Simulation summary

Compound & System & Functional & Remark & Result \\
\hline
reaction N2* → 2 N* on Al/Cu-terminated η2-CuAl(001) (axes b < c < a) & - & r²SCAN+rVV10//rev-vdW-DF2 & not checked against measurements & reaction energy (each species adsorbed separately) -0.88 eV \\
amorphous In-Ga-Zn oxide (In:Ga:Zn = 10:1:1) & O atom (bonded to 4 In at 2.16 to 2.58 Å), defect-free, quenched sample 6 & r²SCAN with semicore states & such values missed their lab check; a learned potential made the glass & quadrupole coupling C_Q of ¹⁷O 3.37 MHz \\
(-111) facet of monoclinic HfO2 hydroxylated to 2.3 terminal and 2.3 bridging OH sites per nm² & band of the Hf-Cl stretch of Cl bonded to Hf (mixed with the skeletal bend at Hf bonded to two Cl and three O; 2 modes per cell) at the reacting site before the step (O)2HfCl2* + H2O → (O)2HfCl(OH)* + HCl (earlier: HfCl4 binds at O-H and loses Cl as HCl, then the grafted group loses Cl as HCl to another O-H), 1.3 nm² per periodic cell & DFT-PBEsol & not checked against measurements; less sure, as it couples to atoms that were held & infrared intensity (per cell, field normal to the surface) 38 km/mol \\
H-terminated Si(110) with one H per top-layer Si atom & reaction Si-H* + SiH3(NiPr2) → Si-SiH3* + HNiPr2 (ligand exchange on a hydrogen-ended surface), in-plane supercell area 1.25 nm² & r²SCAN+rVV10 & - & length of the new Si-Si bond in the product 2.35 Å \\
hexagonal lanthanum oxide & Co(i) & r²SCAN with HSE06 band edges & a lower state may be missing; the carriers may be the host's own; a charge may not be stable; a further charge may be stable & highest stable charge 5 e \\
Zr-alloyed RP Sr5Ti4O13 (2 Ti → Zr per 2 f.u.) & lowest arrangement found, stress-free, space group Cc, the ideal Ruddlesden-Popper cell's axes a ≤ b & DFT-PBEsol & not checked against measurements & lattice constant a 3.937 Å; lattice constant b 3.937 Å; lattice constant c 36.209 Å; volume per formula unit 280.57 Å³; mean bond angle at the anions that join octahedra 168.4 degrees; largest deviation of a cell angle from 90° 0.1 degrees \\
O vacancy with added F near the interface of orthorhombic Hf0.5Zr0.5O2(100) on amorphous SiO2 & located 0.3 Å inside the orthorhombic Hf0.5Zr0.5O2 layer from interface 2 & HISS & one site in one model; the defect moves or rebonds away from this site; includes a wider rearrangement of the stack; not checked against measurements & binding energy (positive if bound) relative to a free F atom (charge +1 before and after) 6.36 eV; binding energy (positive if bound) relative to a free F atom (Fermi level at the VBM of orthorhombic Hf0.5Zr0.5O2) 1.27 eV; binding energy (positive if bound) relative to a free F atom (Fermi level at mid-gap of orthorhombic Hf0.5Zr0.5O2) 4.49 eV; binding energy (positive if bound) relative to a free F atom (Fermi level at the CBM of orthorhombic Hf0.5Zr0.5O2) 3.03 eV \\
amorphous gallium-zinc oxide (1:5 Ga:Zn) & Zn atom (bonded to 4 O; 3.15 Å from the defect) at an O vacancy (charge 0; the missing O was bonded to 1 Ga and 3 Zn; nearest metals Ga at 1.5 Å, Zn at 1.6 Å, Zn at 2.7 Å, Zn at 2.8 Å and Zn at 3.1 Å) & DFT (r2SCAN) & such values missed their lab check; a learned potential made the glass & quadrupole coupling C_Q of ⁶⁷Zn -7.6 MHz; field-gradient asymmetry η 0.54 \\
corundum (alumina) & Zn(Al)-Ge(Al), charge +1, spin 1/2, about C1 symmetry, nucleus: Ge with 6 O at 1.81 to 1.96 Å, part of the defect, 3.22 Å from the atom with the most spin & PBEsol on HSE06 geometries & - & quadrupole coupling eQVzz/h of ⁷³Ge 13.3 MHz; net spin on the atom (in its Voronoi cell) 0.000 electrons \\
hexafluorobutadiene adsorbed on Ge(100)-(2×1), with one OH and one H on each dimer, and every OH on the same side of the row & coverage 0.78 per nm², reacted: C4HOF6 (with OH from the surface, on Ge) & r²SCAN+rVV10 & not checked against measurements; other products may be lower & reactive adsorption energy from the gas (negative if exothermic) -1.63 eV \\
amorphous Ga-Zn oxide (Ga:Zn = 1:1) & Zn atom (bonded to 4 O; 3.51 Å from the defect) at an O vacancy with one H 2.8 Å away (charge -1; as H on metal; the missing O was bonded to 2 Ga and 1 Zn; the metals nearest to the vacant site are Ga at 1.5 Å, Zn at 1.9 Å, Ga at 2.1 Å, Zn at 3.3 Å and Ga at 3.4 Å) & DFT (r2SCAN) & such values missed their lab check; a learned potential made the glass; metals trap two of the electrons & quadrupole coupling C_Q of ⁶⁷Zn -23.1 MHz; field-gradient asymmetry η 0.56 \\
gaseous SiCpCl2 & name: dichloro(cyclopentadienyl)silicon & binary-encounter-Bethe (BEB) theory on Hartree-Fock orbitals with an ωB97M-V threshold & this method missed its lab check & peak total electron-impact ionization cross section 19.4 Å² \\
SiH3CH3* → SiH2CH3* + H* step on Ni-terminated δ-Ni2Si(100), indexed with b < a < c, at an Cl precoverage of 5.7 nm⁻² & slab cell with a surface area of 1.05 nm² & rev-vdW-DF2 & this method missed its lab check on clean surfaces' barriers; the layer rearranges into a higher form than its reference, and a lower one may exist; the saddle is mainly another motion than the bond's breaking & reverse activation barrier from the separately adsorbed products 0.52 eV \\
(110) surface of MgF2 & ligand transfer F* + SnCl4 → Cl* + SnFCl3, which hands Cl to a top Mg atom (originally bonded to 5 F), 1.58 nm² slab cell & r²SCAN+rVV10 & the product has a lower form & zero-point correction to the reaction energy (from the separated reactants to the separated products) 0.00 eV \\
amorphous HfOF2 & reaction HfH2* + 2 F* → Hf vacancy + HfH2F2(g) at a top Hf atom (originally bonded to 6 F), 1.39 nm² cell & HSE06-D3(BJ)//r²SCAN+rVV10 & not checked against measurements; one site of one small amorphous model & desorption energy of the etch product 2.83 eV \\
amorphous SiC:H dielectric whose H atomic fraction is 42% (represented by Si40C44H60) & reaction Si-C + CH3OH → Si-OCH3 + H-C of one molecule with one Si-C bond, one 1.91 Å Si–C bond chosen for a low transition state, attacked Si bonded to 1 H and 3 C, leaving C bonded to 1 H and 3 Si at 101°, 103° and 131° to the bond & r²SCAN+rVV10 & this method missed its lab check on reaction energies; the glass is a bond-switching model & reaction energy (from the free gas and the empty glass, negative if favourable) -1.35 eV \\